## SnPb2CdS4 (P4/mmm)
DFT-PBEsol results
remark: doubtful: the cell and its end members may not have kept one structure
energy relative to the composition-weighted average of Sn3CdS4 and Pb3CdS4 in their Pm-3m forms: 3.455 meV/atom